First-principles data

1. ScBiSeTe2 in R-3m: r2SCAN+D3(BJ) calculated minimum direct band gap 0.732 eV
2. Br2I2Na2Zn in P1, no. 1: RS-DDH calculated minimum direct band gap 5.777 eV
3. silicon diselenide (SiSe2) in P-3m1, no. 164: HSE06+D3 calculated minimum direct band gap 1.902 eV, directionally averaged hole effective mass (harmonic mean) 0.349 m0
4. Cu2KP2Rb3 in Pm, no. 6: BEEF-vdW calculated minimum direct band gap 1.096 eV
5. C31H27NO in P1, no. 1: optB88-vdW calculated minimum direct band gap 2.025 eV
6. C6H12N4O8Ge in P-1, no. 2: HSE06+D3(BJ) (remark: doubtful: the cell isn't fully relaxed) calculated minimum direct band gap 4.941 eV, directionally averaged hole effective mass (harmonic mean) 7.019 m0, GH 3.73 GPa, polycrystalline Young's modulus (Hill) 9.77 GPa, ν (Hill average) 0.309
7. lanthanum oxide (La2O3) in Pnma, no. 62: DFT-PBEsol calculated minimum direct band gap 2.645 eV; vs expt.: La2O3 (C-form, Ia-3): optical gap 5.6 eV (film, onset of strong absorption, UV absorption edge)
8. Cd4MgS8Zn3 in P3m1, no. 156, uniaxially strained by +1.6% along [0001]: DFT-HSE06 calculated minimum direct band gap 2.298 eV
9. BaHfS3 in R-3: HSE12 calculated minimum direct band gap 3.893 eV, median optical transition energy E_med 7.072 eV
10. F8K2LaLu in P4/mmm, no. 123: r2SCANh calculated minimum direct band gap 8.198 eV
11. Al2In4SbPAs4 in Cm: DFT-HSE06 calculated minimum direct band gap 0.965 eV, directionally averaged hole effective mass (harmonic mean) 0.164 m0
12. Mg4La4N4SO3 in Cm, +1.5% biaxial strain in the (001) plane: DFT-HSE06 calculated minimum direct band gap 1.980 eV, E_strain 2.579 meV/atom, half-trace of the in-plane stress tensor (compression negative) 1.500 GPa
13. C28H30O2S2 in P-1: r2SCAN+rVV10 calculated minimum direct band gap 1.011 eV
14. AlSSbZn in R3m, no. 160: SCAN calculated minimum direct band gap 0.145 eV
15. B2F8Pb in P-3m1, no. 164: DD-r2SCANH calculated minimum direct band gap 10.52 eV
16. As2Br2MoW in P3m1, no. 156, ε_biax = +1% in the (0001) plane: r2SCAN+D3(BJ) calculated minimum direct band gap 0.979 eV